{"compound": "gaseous GeHMe2Cl", "system": "name: chlorodimethylgermane", "method": "binary-encounter-Bethe (BEB) theory on Hartree-Fock orbitals with an ωB97M-V threshold", "remark": "not checked against measurements", "Maxwellian EII rate coefficient at kT_e = 2 eV [m³/s]": 2.2e-16, "Maxwellian EII rate coefficient at kT_e = 3 eV [m³/s]": 2.1e-15, "Maxwellian EII rate coefficient at kT_e = 5 eV [m³/s]": 1.5e-14, "Maxwellian EII rate coefficient at kT_e = 10 eV [m³/s]": 8.6e-14}
{"compound": "gaseous AsBr", "system": "name: arsenic monobromide", "method": "binary-encounter-Bethe (BEB) theory on Hartree-Fock orbitals with an ωB97M-V threshold", "remark": "not checked against measurements", "Maxwellian EII rate coefficient at kT_e = 2 eV [m³/s]": 4.7e-16, "Maxwellian EII rate coefficient at kT_e = 3 eV [m³/s]": 3.2e-15, "Maxwellian EII rate coefficient at kT_e = 5 eV [m³/s]": 1.7e-14, "Maxwellian EII rate coefficient at kT_e = 10 eV [m³/s]": 7.3e-14}
{"compound": "gaseous WF6(NHMe2)", "system": "name: (dimethylamine)hexafluorotungsten", "method": "binary-encounter-Bethe (BEB) theory on Hartree-Fock orbitals with an ωB97M-V threshold", "remark": "not checked against measurements; Hartree-Fock's electronic state may differ from DFT's", "Maxwellian EII rate coefficient at kT_e = 2 eV [m³/s]": 4.8e-17, "Maxwellian EII rate coefficient at kT_e = 3 eV [m³/s]": 6.9e-16, "Maxwellian EII rate coefficient at kT_e = 5 eV [m³/s]": 7.7e-15, "Maxwellian EII rate coefficient at kT_e = 10 eV [m³/s]": 6.3e-14}
{"compound": "gaseous MgH(tBu)", "system": "name: (tert-butyl)hydridomagnesium", "method": "binary-encounter-Bethe (BEB) theory on Hartree-Fock orbitals with an ωB97M-V threshold", "remark": "not checked against measurements", "Maxwellian EII rate coefficient at kT_e = 2 eV [m³/s]": 7.1e-16, "Maxwellian EII rate coefficient at kT_e = 3 eV [m³/s]": 4.4e-15, "Maxwellian EII rate coefficient at kT_e = 5 eV [m³/s]": 2.4e-14, "Maxwellian EII rate coefficient at kT_e = 10 eV [m³/s]": 1.1e-13}